Computed values

## NH2 adsorbed on Ru(0001) precovered with 1.3 dmbd per nm², 1.59 nm² cell, dmbd: 2,3-dimethylbutadiene
RPBE//rev-vdW-DF2 results
remark: the same calculation in rev-vdW-DF2 missed its lab check on clean surfaces; the clean surface's cell may differ in width
ΔE<sub>ads</sub> relative to the clean surface (positive = weaker adsorption): 0.13 eV

## cyclo[C(CH2)CHCHCHCHCH] adsorbed on Mo(110) precovered with 9.1 O per nm², 1.75 nm² cell
RPBE//rev-vdW-DF2 results
remark: the same calculation in rev-vdW-DF2 missed its lab check on clean surfaces; the clean surface's cell may differ in width
ΔE<sub>ads</sub> relative to the clean surface (positive = weaker adsorption): 1.69 eV

## IrF<sub>6</sub> adsorbed on the Ir(111) surface precovered with 15.5 × 10^14 Zn atoms/cm², 1.03 nm² cell
r²SCAN+rVV10//rev-vdW-DF2 results
remark: the same calculation in rev-vdW-DF2 missed its lab check on clean surfaces; it binds differently on the clean surface
ΔE<sub>ads</sub> relative to the clean surface (positive = weaker adsorption): -1.52 eV

## CH3OH adsorbed on Rh(111) precovered with 1.9 acac per nm², 1.57 nm² cell, acac: acetylacetonate
optB88-vdW//rev-vdW-DF2 results
remark: the same calculation in rev-vdW-DF2 missed its lab check on clean surfaces; the clean surface's cell may differ in width
ΔE<sub>ads</sub> relative to the clean surface (positive = weaker adsorption): -0.34 eV

## AlH(CH3)2 adsorbed on Al-terminated θ-CuAl2(001) precovered with 2.2 acac per nm², 1.83 nm² cell, acac: acetylacetonate
r²SCAN+rVV10//rev-vdW-DF2 results
remark: the same calculation in rev-vdW-DF2 missed its lab check on clean surfaces; the surface itself rearranges; the layer rearranges into a lower form than its reference; the clean surface's cell may differ in width
ΔE<sub>ads</sub> relative to the clean surface (positive = weaker adsorption): 0.06 eV